First-principles data

monoclinic SrHPO3·H2O in P2_1/c, No. 14 was studied in r2SCAN+rVV10, where its average QTAIM atomic volume of Sr equals 16.9 Å3, its average QTAIM atomic volume of H equals 4.5 Å3, its average QTAIM atomic volume of P equals 3.6 Å3 and its average QTAIM atomic volume of O equals 16.7 Å3. Within DFT (r2SCAN), monoclinic LaY2Ni4Ga2 in C2/m, No. 12 is found to have an average QTAIM atomic volume of La of 22.7 Å3, an average QTAIM atomic volume of Y of 16.3 Å3, an average QTAIM atomic volume of Ni of 17.6 Å3 and an average QTAIM atomic volume of Ga of 19.3 Å3. cubic Fr2LiCmBr6 in Fm-3m, No. 225 was studied in r2SCAN+rVV10, where its average QTAIM atomic volume of Fr equals 42.9 Å3, its average QTAIM atomic volume of Li equals 3.9 Å3, its mean Bader volume per curium atom equals 19.6 Å3 and its average QTAIM atomic volume of Br equals 39.0 Å3. Within DFT (r2SCAN), monoclinic PdAg in C2/m, No. 12 is found to have an average QTAIM atomic volume of Pd of 16.3 Å3 and an average QTAIM atomic volume of Ag of 15.7 Å3. orthorhombic V5Sb in Cmmm, No. 65 was studied in DFT (r2SCAN), where its average QTAIM atomic volume of V equals 13.0 Å3 and its average QTAIM atomic volume of Sb equals 22.1 Å3. LiUBr2Cl4 in C2 was studied in r2SCAN+rVV10, where its average QTAIM atomic volume of Li equals 3.8 Å3, its average QTAIM atomic volume of U equals 17.6 Å3, its average QTAIM atomic volume of Br equals 36.1 Å3 and its average QTAIM atomic volume of Cl equals 31.8 Å3. Within DFT (r2SCAN), Zr5Rh in P4/mmm is found to have an average QTAIM atomic volume of Zr of 20.8 Å3 and an average QTAIM atomic volume of Rh of 23.1 Å3. Within DFT (r2SCAN), orthorhombic Pd3Cu2As in Cmmm, No. 65 is found to have an average QTAIM atomic volume of Pd of 15.6 Å3, an average QTAIM atomic volume of Cu of 11.3 Å3 and an average QTAIM atomic volume of As of 14.8 Å3. Within DFT (r2SCAN), orthorhombic RuAu5Zn6 in Cmmm, No. 65 is found to have an average QTAIM atomic volume of Ru of 17.0 Å3, an average QTAIM atomic volume of Au of 19.4 Å3 and an average QTAIM atomic volume of Zn of 11.4 Å3. YMg3Pd12 in P4/mmm was studied in DFT (r2SCAN), where its average QTAIM atomic volume of Y equals 13.0 Å3, its average QTAIM atomic volume of Mg equals 5.4 Å3 and its average QTAIM atomic volume of Pd equals 18.5 Å3. Within r2SCAN+U+rVV10, monoclinic copper(II) selenite in C2/m, No. 12 is found to have an average QTAIM atomic volume of Cu of 11.6 Å3, an average QTAIM atomic volume of Se of 15.2 Å3 and an average QTAIM atomic volume of O of 14.0 Å3. Within r2SCAN+rVV10, orthorhombic InSnF3 in Cmc2_1, No. 36 is found to have an average QTAIM atomic volume of In of 29.1 Å3, an average QTAIM atomic volume of Sn of 21.7 Å3 and an average QTAIM atomic volume of F of 13.6 Å3. CeU2S5 in Pna21 was studied in DFT (r2SCAN), where its average QTAIM atomic volume of Ce equals 19.5 Å3, its average QTAIM atomic volume of U equals 19.9 Å3 and its average QTAIM atomic volume of S equals 24.6 Å3. Within r2SCAN+U, Ba2CuMgMn2F14 in P-1 is found to have an average QTAIM atomic volume of Ba of 23.2 Å3, an average QTAIM atomic volume of Cu of 9.2 Å3, an average QTAIM atomic volume of Mg of 5.0 Å3, an average QTAIM atomic volume of Mn of 7.4 Å3 and an average QTAIM atomic volume of F of 13.4 Å3. Within DFT (r2SCAN), triclinic PdPt2Te2 in P-1, No. 2 is found to have an average QTAIM atomic volume of Pd of 16.8 Å3, an average QTAIM atomic volume of Pt of 20.4 Å3 and an average QTAIM atomic volume of Te of 21.6 Å3. Mo4Cr5 in I4/mmm was studied in DFT (r2SCAN), where its average QTAIM atomic volume of Mo equals 16.2 Å3 and its average QTAIM atomic volume of Cr equals 12.5 Å3.